DFT results

We ran GGA-PBE on the (110) surface of zinc-blende InN (16.1 Å thin film) and found that its VBM depth below vacuum is 5.1 eV.

We ran r²SCAN+D3(BJ)-ATM on ordered W0.5Mo0.5N (P3m1) and found that its electronic density of states near the Fermi level (within about 0.4 eV) is 0.357 states/eV per atom.

When the (111) surface of Cu3Au-type ScPt3 (9.2 Å thin film) is calculated with rev-vdW-DF2, the E_vac − EF is 5.2 eV.

We ran PBE+rVV10L on a neutral native platinum interstitial in WPtS3Te (P3m1) (calculated in a cell of 24 atoms) and found that its electronic density of states near the Fermi level (within about 0.4 eV) is 0.416 states/eV per atom.

When the (10-10) surface of hcp Co (P63/mmc) (8.6 Å film) is calculated with GGA-PBE, the magnetization M is 1.7 Bohr magnetons per atom.

When CsLiS (P63/mmc) is calculated with PET-OMAD-S (machine-learned potential), the average volume per atom is 26 Å3/atom.

When the (010) surface of AgSe (C2/c) (4.1 Å thin film) is calculated with GGA-PBEsol, the total density of states (TDOS) at EF is 1.343 states/eV per atom.

When the (110) surface of cubic BAs (F-43m) (8.5 Å film) is calculated with HSE03, the VBM depth below vacuum is 5.6 eV.

We ran HSE on CdS (P63mc) and found that its calculated VBM–CBM gap is 2.1 eV. Measurements on CdS (phase not stated) find a band gap of 2.42 eV (direct, bulk).

We ran GGA-PBEsol on NiSi (Pmmn) and found that its electronic density of states near the Fermi level (within about 0.4 eV) is 0.286 states/eV per atom.

When the (001) surface of moganite (SiO2) (13.7 Å thin film) is calculated with AM05, the CBM depth below vacuum is 4.7 eV. When SiO2 (amorphous) is measured, the electron affinity is 0.9 eV (298 K).

When Ga2AlAs2Sb (Imm2) is calculated with LAK, the harmonic mean of the directional hole effective masses is 0.173 m_0.

When the (110) surface of PtCdPb (F-43m) (4.6 Å thin film) is calculated with GGA-PBEsol, the surface formation energy is 0.8 J m⁻².

When In3Al3SbP2As3 (P31m) is calculated with SevenNet-0 (machine-learned potential), the VRH shear modulus G is 22.61 GPa, the Hill-averaged Young's modulus is 60.06 GPa, the maximum zone-centre vibrational frequency of the computational cell is 353.2 cm-1, the ΔE_mix vs. P3m1 InAlPAs and P3m1 InAlSbAs is 2.185 meV per atom, the VRH Poisson's ratio is 0.328 and the Vickers hardness HV from an empirical formula is 3.415 GPa.

We ran GGA-PBEsol on the (110) surface of WNi (P4/mmm) (5.6 Å thin film) and found that its electronic density of states near the Fermi level (within about 0.2 eV) is 1.174 states/eV per atom.

When the (10-10) surface of YNiAl (P-62m) (12.1 Å thin film) is calculated with WC, the electronic density of states near the Fermi level (within about 0.2 eV) is 0.863 states/eV per atom.

We ran rev-vdW-DF2 on a neutral Nb-on-Mo antisite (site 1 of 3) in NbMo3CN3 (P3m1) (32-atom cell, from the pure elements) (remark: doubtful: it includes the strain energy of another functional's geometry) and found that its defect formation enthalpy ΔHf is -1.5 eV.

We ran GGA-PBEsol on a titanium substitutional on scandium (site 3 of 3) in ordered Sc0.5Al0.5N (Cm) (1/6 substitution) and found that its calculated largest Eg near the Fermi energy is 2.612 eV and its calculated electronic gap between occupied and empty levels is 0.118 eV.

When the (010) surface of WMoC (Pna21) (6.1 Å thin film) is calculated with GGA-PBE, the electronic density of states near the Fermi level (within about 0.2 eV) is 0.734 states/eV per atom.

When a neutral In vacancy in InAl3O6 (R3) (40-atom cell) is calculated with GGA-PBEsol, the cell spin magnetic moment is 2.999 Bohr magnetons and the largest local spin magnetic moment μ_spin is 0.421 Bohr magnetons.

We ran LDA on ordered Sn0.5Si0.5O2 (P-421m) and found that its calculated minimum direct band gap is 1.722 eV.

When an aluminum substitutional on germanium in GeSi5 (P2/m) (1/4 substitution) is calculated with GGA-PBEsol, the lattice parameter a is 6.707 angstrom, the lattice parameter b is 3.858 angstrom, the average distance from the impurity site to the 4 nearest atoms is 2.424 angstrom and the relative change in volume per atom is 0.464 %.

We ran GGA-PBEsol on neutral antisite tantalum on the niobium sublattice in ordered Ta0.5Nb0.5C (P3m1) (calculated in a cell of 36 atoms) and found that its electronic density of states near the Fermi level (within about 0.4 eV) is 0.744 states/eV per atom.

When GaAlIn3Sb5 (Cm) is calculated with GGA-PBEsol, the average volume per atom is 32 Å3/atom.

When Li2AsPSe4 (P1) is calculated with GGA-PBE, the conduction-band effective mass is 0.34 m_0.

When the (11-20) surface of hcp Ag (P63/mmc) (5.7 Å film) is calculated with GGA-PBEsol, the surface formation energy is 1.2 J m⁻². As measured, Ag (Fm-3m) has a mean surface energy of 1.13 J/m² (solid-vapor interface).

When a two-dimensional crystal of PdNb2S6 is calculated with r²SCAN, the electronic density of states near the Fermi level (within about 0.4 eV) is 0.137 states/eV per atom.

When ordered Mg0.75Zn0.25Te (P-43m) is calculated with SevenNet-l3i5 (machine-learned potential), the ΔE_mix vs. F-43m ZnTe and F-43m MgTe is 6.854 meV per atom.

We ran optB88-vdW on a two-dimensional crystal of SbNbSe4 (P2/m) (2 layers thick) and found that its E_vac − EF is 5.4 eV.

When N substituting for C in ScTaC2 (R-3m) (1 in 14) is calculated with GGA-PBEsol, the electronic density of states near the Fermi level (within about 0.4 eV) is 0.155 states/eV per atom.

When a two-dimensional crystal of V2MoO8 (Cm) (2 layers thick) is calculated with rVV10, the harmonic mean of the directional hole effective masses is 8.184 m_0.

We ran GGA-PBEsol on a neutral vacancy on the tungsten sublattice (site 1 of 3) in W3MoGeSi7 (Cm) (calculated in a cell of 36 atoms) and found that its avg. 1NN radial relaxation around the defect (+ outward, − inward) is -0.047 angstrom and its largest displacement of a host atom is 0.129 angstrom.